HSE06 gives gold boride (Au2B) (P63/mmc) a lowest optical phonon frequency at Γ (imaginary shown as negative) of 41.25 cm^-1.
MACE-MPA-0+D3(BJ) (machine-learned potential) predicts that InGa5Sb6 (P3m1) has a lowest optical phonon frequency at Γ (imaginary shown as negative) of 26.43 cm^-1.
HSE06 gives NiAuAgIn2 intermetallic (P3m1) a lowest optical phonon frequency at Γ (imaginary shown as negative) of 56.55 cm^-1.
rVV10 gives manganese disilicide (P4/mmm) a lowest optical phonon frequency at Γ (imaginary shown as negative) of 228.6 cm^-1.
PBEsol gives ZrTaSi (P4/nmm) a lowest optical phonon frequency at Γ (imaginary shown as negative) of 132.6 cm^-1, a basal-plane resistivity due to electron-phonon scattering at 300 K of 12.31 uOhm cm, a phonon-limited resistivity along the c axis at 300 K of 35.66 uOhm cm, a λe-ph of 0.239 and an electronic MFP λe (T = 300 K) of 10.93 nm.
SevenNet-0+D3(BJ) (machine-learned potential) gives tantalum arsenide (I41md) (uniaxial strain ∥ [001]: +1%) a lowest optical phonon frequency at Γ (imaginary shown as negative) of 84.07 cm^-1.
PBEsol gives LuScGe2O7 (C2) a lowest optical phonon frequency at Γ (imaginary shown as negative) of 67.87 cm^-1, an orientationally averaged electronic relative permittivity εr,∞ of 3.782 and a static refractive index n(0) averaged over directions of 1.945.
optPBE-vdW gives ordered In0.25Ga0.75As0.75Sb0.25 (Pm) a lowest optical phonon frequency at Γ (imaginary shown as negative) of 39.52 cm^-1.
PBEsol gives Hg3NBr3 (Pm) (on the lattice of Hg3NI3) a lowest optical phonon frequency at Γ (imaginary shown as negative) of 16.91 cm^-1.
r2SCAN gives Ca4PbTe5 (I4/mmm) a lowest optical phonon frequency at Γ (imaginary shown as negative) of 29.16 cm^-1, an orientationally averaged electronic relative permittivity εr,∞ of 8.348 and a static refractive index n(0) averaged over directions of 2.889.
PBEsol predicts that indium gallium arsenide (In3Ga4As7) (R3m) has a lowest optical phonon frequency at Γ (imaginary shown as negative) of 28.15 cm^-1, a direction-averaged lattice contribution to the thermal conductivity at 300 K of 13.43 W/(m K), a κ_lat ⊥ c at 300 K of 14.70 W/(m K), a c-axis lattice thermal conductivity at 300 K of 10.88 W/(m K) and an isotropic average of the lattice thermal conductivity tensor at 300 K in the absence of isotopic disorder of 13.51 W/(m K).
LDA gives rubidium sodium platinum hydride (RbNaPtH2) (R3m) a lowest optical phonon frequency at Γ (imaginary shown as negative) of 49.10 cm^-1, an orientationally averaged electronic relative permittivity εr,∞ of 4.114, a static refractive index n(0) averaged over directions of 2.028 and a ne − no of -0.237.